Simulation summary

Zr3CN2 in Fmmm by WC => density of states within about 0.4 eV of the Fermi level 0.259 states/eV per atom
thiospinel NiCo2S4 by DFT (LDA) => density of states within about 0.4 eV of the Fermi level 0.559 states/eV per atom